{"compound": "TiC (100)/tetragonal GeO2 (100) Schottky contact", "method": "r2SCAN+rVV10 with HSE06 band edges", "remark": "this method failed a lab check: a barrier's change between two metals on one substrate", "φBn [eV]": 1.09, "φBp [eV]": 2.66}
{"compound": "SrHfO3 (101) on t-HfO2 (001)", "method": "r2SCAN+rVV10", "work of separation [J/m2]": 1.81, "shortest nearest-neighbor distance across the interface [Å]": 2.00, "interface dipole potential step ΔV [eV]": -0.766}
{"compound": "K(110) on ZrO2(111) (baddeleyite structure)", "method": "r2SCAN+rVV10", "interface distance d_int [Å]": 2.04}
{"compound": "Pt (100) on SiB3 (100)", "method": "r2SCAN+rVV10", "remark": "this method failed a lab check: work of separation", "work of separation [J/m2]": 4.82}
{"compound": "PdCoO2 (01-15) on HfN (100)", "method": "r2SCAN+rVV10", "work of separation [J/m2]": 3.24, "shortest nearest-neighbor distance across the interface [Å]": 2.03, "junction contact potential [eV]": 3.53}
{"compound": "Sb (0001) in contact with TiO2 (001) (anatase type)", "method": "r2SCAN+rVV10 with HSE06 band edges", "φBn [eV]": 0.197}
{"compound": "Cu3Au (111) in contact with ZrO2 (100) (polar orthorhombic hafnia type)", "method": "r2SCAN+rVV10", "interface distance d_int [Å]": 2.15}
{"compound": "AlInP2 (100) [zincblende (110)]/CuGaS2 (101) heterojunction", "method": "r2SCAN+rVV10 with HSE06 band edges", "valence-band edge of the film above that of the substrate [eV]": -0.0288, "conduction-band edge of the film above that of the substrate [eV]": -0.0257}
{"compound": "TiTc (110) on WC (10-10), fit 3", "method": "r2SCAN+rVV10", "work of separation [J/m2]": 5.76, "shortest nearest-neighbor distance across the interface [Å]": 1.92, "junction contact potential [eV]": -0.905}
{"compound": "VRh2", "space_group": "Cmcm, orthorhombic", "method": "DFT (r2SCAN)", "atomic volume [Å³/atom]": 13.6}
{"compound": "Fm-3m Ca(111) on I41/amd HfSiO4(101), fit 3", "method": "r2SCAN+rVV10", "shortest nearest-neighbor distance across the interface [Å]": 2.23, "interface dipole potential step ΔV [eV]": 1.17}
{"compound": "ErMg (100) on BaZrO3 (100)", "method": "r2SCAN+rVV10", "shortest nearest-neighbor distance across the interface [Å]": 2.28, "interface dipole potential step ΔV [eV]": 1.05}
{"compound": "2D heterostructure MoSTe/antimonene", "method": "r2SCAN+rVV10", "interface binding energy [meV Å⁻²]": 13.7, "vertical distance between the layers [Å]": 3.94, "potential step due to the interface dipole [eV]": -0.123}
{"compound": "ZrNiAl", "space_group": "P-62m, hexagonal", "system": "partner: Al(111)", "method": "DFT (PBEsol)", "DFT-PBEsol W_adh for the interface with Al(111) [J/m2]": 2.94, "PBEsol wetting ratio with Al(111)": 1.50}
{"compound": "CdAs2O6 (10-10) on Ge (111)", "method": "r2SCAN+rVV10", "work of separation [J/m2]": 1.71, "shortest nearest-neighbor distance across the interface [Å]": 1.76, "interface dipole potential step ΔV [eV]": 1.57}
{"compound": "Pt (111)/In6WO12 (0001) Schottky contact", "method": "r2SCAN+rVV10 with HSE06 band edges", "remark": "this method failed a lab check: a barrier's change between two metals on one substrate", "φBn [eV]": 1.01, "φBp [eV]": 2.71}